crystal, space group, system, method, result
rutile-type iridium oxide, -, strained +2.25% in shear between [110] and [001], HSE06 hybrid DFT, density of states within about 0.2 eV of the Fermi energy 0.378 states/eV per atom; strain energy Es 2.082 meV/atom; shear stress 2.839 GPa
ScIn2S4, R-3m, -, MGGAC, density of states within about 0.2 eV of the Fermi energy 0.448 states/eV per atom
TaRu4Au, F-43m, constrained to the TaFe4Au lattice, DFT-LDA, density of states within about 0.2 eV of the Fermi energy 0.955 states/eV per atom
YAs (yttrium arsenide), Pm-3m, constrained to the YSb lattice, MS2, density of states within about 0.2 eV of the Fermi energy 0.448 states/eV per atom
NiTaNb2W4, C2/m, (001) in-plane biaxial strain of -1%, r2SCAN meta-GGA, density of states within about 0.2 eV of the Fermi energy 0.765 states/eV per atom; strain energy Es 4.102 meV/atom; mean in-plane stress σ∥ (positive = tensile) -4.006 GPa
BaGe2 (barium digermanide), P6/mmm, -, HSE06 hybrid DFT, density of states within about 0.2 eV of the Fermi energy 0.389 states/eV per atom; average Fermi velocity 6.690 10⁵ m/s
MgPdAu6, I4/mmm, -2.4% biaxial strain in the (001) plane, DFT-LDA, density of states within about 0.2 eV of the Fermi energy 0.286 states/eV per atom
Ta4Nb3, P6/mmm, -, vdW-DF-cx, density of states within about 0.2 eV of the Fermi energy 1.027 states/eV per atom